1. ordered LiTa0.5Nb0.5O3(11-20) slab (R-3, no. 148), slab thickness = 7.8 Å: HSE06@PBE E_vac − E_CBM 3.5 eV
2. InGaO3(0001) slab (R-3, no. 148), slab thickness = 14.0 Å: HSE06@PBE E_vac − E_CBM 3.9 eV